Simulation summary

| Crystal | System | Theory | Remark | Ground-state Bader charge of I [e] | net Bader charge of the core-ionized iodine atom, core-hole charge included [e] | Number of electrons gained by the adsorbate on core-hole formation from Bader analysis, which overestimates the charge transfer |
|---|---|---|---|---|---|---|
| non-crystalline Al₂O₃ carrying 7.2 OH per nm² of surface | I atom (no bond to the surface; accepting 3 H bonds from O) of reacted SiI4 (split into I3Si (on O) and I (with no bond to the surface)), coverage 0.90 per nm² | r2SCAN on r2SCAN+rVV10 geometries | one small patch, and a learned potential made the glass; the surface is metastable, as it has a lower form; other products may be lower | -0.67 | 0.09 | 0.19 |